Computed values

Sc6As2S (C2/m) was studied in r2SCAN, where its partial DOS of Sc 3d states at EF per eV and Sc atom equals 0.80, its partial DOS of As 4s states at EF per eV and As atom equals 0.005, its partial DOS of As 4p states at EF per eV and As atom equals 0.054 and its partial DOS of S 3p states at EF per eV and S atom equals 0.032.

Within r2SCAN, InVSc2N (P4/mmm) is found to have a partial DOS of Sc 3d states at EF per eV and Sc atom of 0.46, a partial DOS of V 3d states at EF per eV and V atom of 0.63, a partial DOS of In 5s states at EF per eV and In atom of 0.006, a partial DOS of In 5p states at EF per eV and In atom of 0.12 and a partial DOS of N 2p states at EF per eV and N atom of 0.036.

Ba3Ge2Si2 (C2/m) was studied in r2SCAN, where its partial DOS of Ba 5d states at EF per eV and Ba atom equals 0.25, its partial DOS of Ge 4s states at EF per eV and Ge atom equals 0.010, its partial DOS of Ge 4p states at EF per eV and Ge atom equals 0.48 and its partial DOS of Si 3p states at EF per eV and Si atom equals 0.16.

HfScBa2S6 (Fm-3m) was studied in r²SCAN+rVV10, where its partial DOS of Ba 5d states at EF per eV and Ba atom equals 0.068, its partial DOS of Sc 3d states at EF per eV and Sc atom equals 0.009, its partial DOS of Hf 5d states at EF per eV and Hf atom equals 0.009 and its partial DOS of S 3p states at EF per eV and S atom equals 0.62.

ZrCoBN (P4/nmm) was studied in r2SCAN, where its partial DOS of Zr 4d states at EF per eV and Zr atom equals 0.71, its partial DOS of Co 3d states at EF per eV and Co atom equals 1.06, its partial DOS of B 2p states at EF per eV and B atom equals 0.13 and its partial DOS of N 2p states at EF per eV and N atom equals 0.16.

Within r2SCAN, Ga2TiSc8 (C2/m) is found to have a partial DOS of Sc 3d states at EF per eV and Sc atom of 0.81, a partial DOS of Ti 3d states at EF per eV and Ti atom of 1.04, a partial DOS of Ga 4s states at EF per eV and Ga atom of 0.012 and a partial DOS of Ga 4p states at EF per eV and Ga atom of 0.34.

IrInPdO6 (P-31c) was studied in r2SCAN, where its partial DOS of Pd 4d states at EF per eV and Pd atom equals 0.11, its partial DOS of In 5s states at EF per eV and In atom equals 0.008, its partial DOS of In 5p states at EF per eV and In atom equals 0.018, its partial DOS of Ir 5d states at EF per eV and Ir atom equals 1.04 and its partial DOS of O 2p states at EF per eV and O atom equals 0.18.

Within r2SCAN, Sc3Ru3GeP2 (P-62m) is found to have a partial DOS of Sc 3d states at EF per eV and Sc atom of 0.16, a partial DOS of Ru 4d states at EF per eV and Ru atom of 0.51, a partial DOS of Ge 4s states at EF per eV and Ge atom of 0.031, a partial DOS of Ge 4p states at EF per eV and Ge atom of 0.13 and a partial DOS of P 3p states at EF per eV and P atom of 0.063.

Within r2SCAN, Rh3TmB2 (P6/mmm) is found to have a partial DOS of Tm 5d states at EF per eV and Tm atom of 0.30, a partial DOS of Rh 4d states at EF per eV and Rh atom of 0.38 and a partial DOS of B 2p states at EF per eV and B atom of 0.20.

Within r2SCAN, CaYS2 (P4/mmm) is found to have a partial DOS of Ca 3d states at EF per eV and Ca atom of 0.23, a partial DOS of Y 4d states at EF per eV and Y atom of 0.72 and a partial DOS of S 3p states at EF per eV and S atom of 0.049.

Within r2SCAN, ZrTi2Al (Amm2) is found to have a partial DOS of Zr 4d states at EF per eV and Zr atom of 0.48, a partial DOS of Ti 3d states at EF per eV and Ti atom of 0.69 and a partial DOS of Al 3p states at EF per eV and Al atom of 0.14.

Al5Y (P6322) was studied in r2SCAN, where its partial DOS of Y 4d states at EF per eV and Y atom equals 0.67 and its partial DOS of Al 3p states at EF per eV and Al atom equals 0.21.

Within r2SCAN, Al2Ga4La3 (C2/m) is found to have a partial DOS of La 5d states at EF per eV and La atom of 0.89, a partial DOS of La 4f states at EF per eV and La atom of 0.058, a partial DOS of Ga 4s states at EF per eV and Ga atom of 0.009, a partial DOS of Ga 4p states at EF per eV and Ga atom of 0.19 and a partial DOS of Al 3p states at EF per eV and Al atom of 0.24.

BiSn2Sc6Te3 (C2/m) was studied in r²SCAN+rVV10, where its partial DOS of Sc 3d states at EF per eV and Sc atom equals 0.40, its partial DOS of Sn 5s states at EF per eV and Sn atom equals 0.001, its partial DOS of Sn 5p states at EF per eV and Sn atom equals 0.098, its partial DOS of Bi 6s states at EF per eV and Bi atom equals 0.002, its partial DOS of Bi 6p states at EF per eV and Bi atom equals 0.068 and its partial DOS of Te 5s states at EF per eV and Te atom equals 0.002.

Zr3MgN (Pmmm) was studied in r2SCAN, where its partial DOS of Zr 4d states at EF per eV and Zr atom equals 0.65 and its partial DOS of N 2p states at EF per eV and N atom equals 0.074.

Within r2SCAN, Ga2ZnSr4 (I4/mmm) is found to have a partial DOS of Sr 4d states at EF per eV and Sr atom of 0.41, a partial DOS of Zn 3d states at EF per eV and Zn atom of 0.005, a partial DOS of Ga 4s states at EF per eV and Ga atom of 0.019 and a partial DOS of Ga 4p states at EF per eV and Ga atom of 0.93.

Within r2SCAN, In2Ag4MgSr (R-3m) is found to have a partial DOS of Sr 4d states at EF per eV and Sr atom of 0.60, a partial DOS of Ag 4d states at EF per eV and Ag atom of 0.044, a partial DOS of In 5s states at EF per eV and In atom of 0.061 and a partial DOS of In 5p states at EF per eV and In atom of 0.62.

BaCo2GeP (I4mm) was studied in r2SCAN, where its partial DOS of Ba 5d states at EF per eV and Ba atom equals 0.33, its partial DOS of Co 3d states at EF per eV and Co atom equals 0.53, its partial DOS of Ge 4s states at EF per eV and Ge atom equals 0.026, its partial DOS of Ge 4p states at EF per eV and Ge atom equals 0.26 and its partial DOS of P 3p states at EF per eV and P atom equals 0.22.

Within r2SCAN, SnAl3La2 (Pmm2) is found to have a partial DOS of La 5d states at EF per eV and La atom of 0.77, a partial DOS of La 4f states at EF per eV and La atom of 0.058, a partial DOS of Al 3p states at EF per eV and Al atom of 0.18, a partial DOS of Sn 5s states at EF per eV and Sn atom of 0.007 and a partial DOS of Sn 5p states at EF per eV and Sn atom of 0.11.

Au5Ga2Sb2 (P-1) was studied in r2SCAN, where its partial DOS of Au 5d states at EF per eV and Au atom equals 0.10, its partial DOS of Ga 4s states at EF per eV and Ga atom equals 0.11, its partial DOS of Ga 4p states at EF per eV and Ga atom equals 0.31, its partial DOS of Sb 5s states at EF per eV and Sb atom equals 0.058 and its partial DOS of Sb 5p states at EF per eV and Sb atom equals 0.55.

TiU2K3S6 (C2/m) was studied in r2SCAN, where its partial DOS of U 6d states at EF per eV and U atom equals 0.16, its partial DOS of U 5f states at EF per eV and U atom equals 0.69, its partial DOS of Ti 3d states at EF per eV and Ti atom equals 0.96 and its partial DOS of S 3p states at EF per eV and S atom equals 0.049.

Within r2SCAN, Co2RuGa4 (I4/mmm) is found to have a partial DOS of Co 3d states at EF per eV and Co atom of 0.39, a partial DOS of Ru 4d states at EF per eV and Ru atom of 0.32, a partial DOS of Ga 4s states at EF per eV and Ga atom of 0.006 and a partial DOS of Ga 4p states at EF per eV and Ga atom of 0.13.

ZnRh2MgSc4 (R-3m) was studied in r2SCAN, where its partial DOS of Sc 3d states at EF per eV and Sc atom equals 0.71, its partial DOS of Rh 4d states at EF per eV and Rh atom equals 0.26 and its partial DOS of Zn 3d states at EF per eV and Zn atom equals 0.019.

In3Ca7N2 (Cmmm) was studied in r2SCAN, where its partial DOS of Ca 3d states at EF per eV and Ca atom equals 0.29, its partial DOS of In 5s states at EF per eV and In atom equals 0.022, its partial DOS of In 5p states at EF per eV and In atom equals 0.97 and its partial DOS of N 2p states at EF per eV and N atom equals 0.091.

Within r2SCAN, U2SbO2 (I4/mmm) is found to have a partial DOS of U 6d states at EF per eV and U atom of 0.13, a partial DOS of U 5f states at EF per eV and U atom of 1.52, a partial DOS of Sb 5s states at EF per eV and Sb atom of 0.003, a partial DOS of Sb 5p states at EF per eV and Sb atom of 0.17 and a partial DOS of O 2p states at EF per eV and O atom of 0.064.

In2Pd3Ba (Cmcm) was studied in r2SCAN, where its partial DOS of Ba 5d states at EF per eV and Ba atom equals 0.28, its partial DOS of Pd 4d states at EF per eV and Pd atom equals 0.17, its partial DOS of In 5s states at EF per eV and In atom equals 0.057 and its partial DOS of In 5p states at EF per eV and In atom equals 0.39.

Within r2SCAN, Sc8Si3AsTe4 (R-3m) is found to have a partial DOS of Sc 3d states at EF per eV and Sc atom of 0.34, a partial DOS of Si 3p states at EF per eV and Si atom of 0.082, a partial DOS of As 4s states at EF per eV and As atom of 0.001, a partial DOS of As 4p states at EF per eV and As atom of 0.033, a partial DOS of Te 5s states at EF per eV and Te atom of 0.001 and a partial DOS of Te 5p states at EF per eV and Te atom of 0.056.

Pd7MnTe2 (I4/mmm) was studied in r2SCAN, where its partial DOS of Mn 3d states at EF per eV and Mn atom equals 0.15, its partial DOS of Pd 4d states at EF per eV and Pd atom equals 0.42, its partial DOS of Te 5s states at EF per eV and Te atom equals 0.028 and its partial DOS of Te 5p states at EF per eV and Te atom equals 0.74.

Cs3Am2Cl8 (P-1) was studied in r²SCAN+rVV10, where its partial DOS of Am 6d states at EF per eV and Am atom equals 0.018, its partial DOS of Am 5f states at EF per eV and Am atom equals 3.40 and its partial DOS of Cl 3p states at EF per eV and Cl atom equals 0.058.

Within r2SCAN, ZnPtBa2 (Amm2) is found to have a partial DOS of Ba 5d states at EF per eV and Ba atom of 0.85, a partial DOS of Pt 5d states at EF per eV and Pt atom of 0.12 and a partial DOS of Zn 3d states at EF per eV and Zn atom of 0.008.

Within r2SCAN, PuZrAs2 (R-3m) is found to have a partial DOS of Pu 6d states at EF per eV and Pu atom of 0.040, a partial DOS of Pu 5f states at EF per eV and Pu atom of 0.46, a partial DOS of Zr 4d states at EF per eV and Zr atom of 0.15, a partial DOS of As 4s states at EF per eV and As atom of 0.001 and a partial DOS of As 4p states at EF per eV and As atom of 0.023.

Within r2SCAN, In4NbTi5 (P4/mmm) is found to have a partial DOS of Ti 3d states at EF per eV and Ti atom of 0.82, a partial DOS of Nb 4d states at EF per eV and Nb atom of 0.85, a partial DOS of In 5s states at EF per eV and In atom of 0.009 and a partial DOS of In 5p states at EF per eV and In atom of 0.17.